First-principles data

Task: estimate the DFT-HSE06 result for an interstitial C atom in AlGaSb2 in P-4m2 (alloy with an ordered atomic arrangement) (remark: a lower state may be missing; a charge may not be stable; this method missed its lab check).
Answer: highest stable charge q 1 e

Q: What does DD-RSH-CAM give for Li on Hf's site in HfZrO4 in P21 (an ordered alloy) (remark: a further charge may be stable)?
A: The highest stable charge q is 1 e and the lowest value of q among the stable charge states is -3 e.

Q: What does DFT-HSE06 give for Ga incorporated on the Zn sublattice in Zn7MgSe8 in F-43m (ordered-alloy host, Wyckoff position 24g, coordinated by 4 Se atoms (mean bond length 2.46 Å)) (remark: a further charge may be stable; this method missed its lab check)?
A: The highest stable charge q is 1 e and the lowest value of q among the stable charge states is 0.00 e.

Q: What does r²SCAN with HSE06 band edges give for F incorporated on the As sublattice in Al3InAs4 in P-43m (alloy with an ordered atomic arrangement)?
A: The highest stable charge q is 2 e.